DFT results

crystal & symmetry & case & functional & remark & result \\
\hline
AlNi$_3$ & Pm$\bar{3}$m & one Cl atom captured by the Al monovacancy, Cl coordinated by 12 Ni, vacancy formation energy included, Cl from HCl releasing H$_2$, removed Al referenced to elemental Al & RPBE on rescaled r2SCAN geometries & not checked against measurements; run without spin, though r2SCAN would give the crystal moments & solution energy (without zero-point energy) 5.12 eV; solution energy (with zero-point energy from r2SCAN) 5.10 eV \\
ZrCp(NMe2)3 adsorbed on α-cristobalite SiO2(101) with 2.4 OSiMe3 and 2.4 OH per nm² & - & coverage 0.61 per nm², intact & r2SCAN+rVV10 & distant slab atoms move, so it may depend on the cell's size; one of several forms of this termination & deformation energy of the surface 0.06 eV; deformation energy of the adsorbate 0.04 eV; interaction energy of the deformed adsorbate and surface -0.86 eV; nonlocal dispersion term of the adsorption energy -0.65 eV \\
gaseous GeCl2(C2H4) & - & name: dichloro(ethylene)germanium & ωB97X-D3(BJ) & - & Hirshfeld charge on the Ge atom 0.32 e; Hirshfeld charge on each Cl atom -0.21 e; Hirshfeld charge on the ethylene ligand 0.11 e \\
gas-phase dissociative ionization e⁻ + GeCl3(NHtBu) → GeCl2(NHtBu) + Cl⁺ + 2 e⁻ & - & - & ωB97M-V//ωB97X-D3(BJ) & not checked against measurements & thermochemical threshold energy at 0 K 16.84 eV \\
amorphous Ga-Zn mixed oxide with a molar Ga-to-Zn ratio of 1:5 & - & Zn atom (bonded to 5 O; to 4 O without the defect; 3.83 Å from the defect) at an O vacancy holding one H (charge -1; as H on metal; the missing O was bonded to 4 Zn; nearest metals Zn at 1.8 Å, Zn at 1.8 Å, Zn at 2.2 Å, Zn at 2.7 Å and Zn at 3.3 Å) & DFT (r2SCAN) & such values missed their lab check; a learned potential made the glass; metals trap two of the electrons, and in HSE06 such forms are almost never as stable as charge +1 & quadrupole coupling C_Q of ⁶⁷Zn 21.1 MHz; field-gradient asymmetry η 0.55 \\
gaseous Mg(OH) & - & name: hydroxomagnesium & ωB97X-D3(BJ) & - & Mg-O distance 1.775 Å \\
amorphous 4:2:3 indium-gallium-zinc oxide & - & O atom (bonded to 2 In, 1 Ga and 1 Zn; 3.09 Å from the defect) at an O vacancy (charge 0; the missing O was bonded to 1 In and 2 Ga; nearest metals Ga at 1.5 Å, In at 1.7 Å, Ga at 2.9 Å, In at 3.0 Å and Zn at 3.2 Å) & DFT (r2SCAN) & such values missed their lab check; a learned potential made the glass; the sign means little, as η is near 1 & quadrupole coupling C_Q of ¹⁷O 3.04 MHz; field-gradient asymmetry η 0.96 \\
amorphous HfO$_2$ film surface with an areal OH density of 6.7/nm² & - & reaction EtSH → SEt* + H* (by S-H scission; EtSH = ethanethiol), supercell area 1.19 nm², p$_{gas}$ = 10 Pa & transition-state theory on HSE06-D3(BJ)//r2SCAN+rVV10 & r2SCAN+rVV10 missed its lab check on sticking probabilities; one patch of a glass that a learned potential made; other bonds change too; with estimated vibrations & log10 of the rate constant of the reaction from the adsorbed state in s⁻¹ (250 °C) 9.2 \\
amorphous SiOCN with 11% H (modelled as Si40O40N18C10H14) & - & reaction Si-O + NH3 → Si-NH2 + H-O of one molecule with one Si-O bond, at one 1.68 Å bond picked for a low transition state, with the attacked Si bonded to 2 O, 1 N and 1 C, and the leaving O to 2 Si at an angle of 153° to the bond & transition-state theory on r2SCAN+rVV10 & not checked against measurements; the glass is a bond-switching model; other bonds change too; may be several orders of magnitude too high; the highest of 2 saddles; no tunnelling or back reaction & log10 of the rate per bond in s⁻¹ (in equilibrium with the gas at 1 bar, 25 °C) -5.1 \\
the gas-phase dissociative ionization e⁻ + IrF2(OH) → IrF2⁺ + OH + 2 e⁻ & - & - & ωB97M-V//ωB97X-D3(BJ) & not checked against measurements & thermochemical threshold energy at 0 K 13.14 eV \\
Co native oxide surface model: wurtzite CoO(0001), 5.7 OH/nm², all bridging & - & inhibitor layer of acetylacetone (enol) (bound by Hacac + OH* → C5H7O2* + H2O), cell footprint 1.40 nm² & r2SCAN+rVV10 & this method missed its lab check on layers' densities and losses & saturation coverage (until sites run out or further molecules gain over 0.9 eV less than the first) 2.8 molecules per nm² \\
aqueous-phase reaction in which H$_2$O$_2$ oxidizes the Si-H bond of a Si(GeH$_3$)(SiH$_3$)(OH)-H cluster used to model SiGe & - & alternative path (not the lowest found) via multi-step oxidation, 3 extra explicit waters, 1 M etchant & ωB97M-V/SMD//B3LYP-D4 & this method missed its lab check & Gibbs energy barrier at 25 °C (largest rise from the reactants or any minimum reached first) 129.6 kJ/mol \\
surface-fluorinated wurtzite ZnO(10$\bar{1}$0), θ(F) = 11.9 nm⁻² & - & reaction Zn(CO)2* + 2 F* → Zn vacancy + ZnF2(CO)2(g) at a top Zn atom (originally bonded to 4 F and 1 O), simulation cell with a 1.34 nm² cross-section parallel to the surface & r2SCAN+rVV10 & not checked against measurements; a state may be metastable; the surface is metastable, as it has a lower form & desorption energy of the etch product 3.22 eV \\
one C dopant at a first-layer Ru lattice site of the Ru(0001) slab & - & C displaced from the lattice site after relaxation & rev-vdW-DF2 & this method missed its lab check on pure metals; metastable, as the impurity lies lower away from the site & substitution energy (C taken from gaseous CH4 minus 2 H2, Ru returned to solid Ru) 3.06 eV; segregation energy (from the like site 4.2 Å deep, negative if this site is favored) -1.46 eV \\
L21 AlHfNi$_2$ & - & after r2SCAN structural relaxation & DFT (PBEsol) & - & mean Fermi velocity 4.26 ×10⁵ m/s \\
non-crystalline Ga$_2$O$_3$ & - & reaction Ga-O + H2O → Ga-OH + H-O of one molecule with one Ga-O bond, for one representative 1.84 Å Ga–O bond, attacked Ga coordinated by 4 O, leaving O by 3 Ga, at 114° and 114° to the breaking bond & r2SCAN+rVV10 & this method missed its lab check on reaction energies; a learned potential made the glass; other bonds change too; the search is unsure in glasses with a metal; the attacked bond doesn't fully break & reaction energy (from the free gas and the empty glass, negative if favourable) -0.23 eV \\